Q: What does r2SCAN give for a neutral missing Ga atom in In4Ga2P3Sb3 (No. 5) (24-atom cell)?
A: The mean outward NN displacement Δr around the defect is -0.505 Å and the maximum host-atom displacement Δr_max is 2.211 Å.

Task: estimate the r2SCAN result for a neutral missing Al atom (site 1 of 2) in Ga4Al3Sb7 (No. 1) (28-atom cell).
Answer: mean outward NN displacement Δr around the defect -0.285 Å and maximum host-atom displacement Δr_max 0.347 Å

Q: What does r2SCAN give for a neutral P-on-N antisite in In4NP2As (Amm2) (32-atom cell)?
A: The mean outward NN displacement Δr around the defect is 0.288 Å and the maximum host-atom displacement Δr_max is 0.313 Å.

Q: What does r2SCAN give for a neutral Cu vacancy in CuAsSe (Pnma) (24-atom cell)?
A: The mean outward NN displacement Δr around the defect is -0.085 Å and the maximum host-atom displacement Δr_max is 0.127 Å.

Q: What does PBEsol give for a neutral Mo-on-Mn antisite defect in MoMnIr2 (No. 123) (32-atom cell)?
A: The mean outward NN displacement Δr around the defect is 0.029 Å and the maximum host-atom displacement Δr_max is 0.029 Å.

Q: What does r2SCAN give for a neutral missing Zn atom in Cu2ZnAlSe4 (No. 121) (32-atom cell)?
A: The mean outward NN displacement Δr around the defect is -0.103 Å and the maximum host-atom displacement Δr_max is 0.108 Å.

Task: estimate the r2SCAN result for a neutral missing N atom (site 1 of 7) in Al8N7P (No. 8) (32-atom cell).
Answer: mean outward NN displacement Δr around the defect -0.014 Å and maximum host-atom displacement Δr_max 0.128 Å

Q: What does r2SCAN give for a neutral Ge-on-Ru antisite defect in MgRuCoGe (No. 216) (32-atom cell)?
A: The mean outward NN displacement Δr around the defect is 0.095 Å and the maximum host-atom displacement Δr_max is 0.150 Å.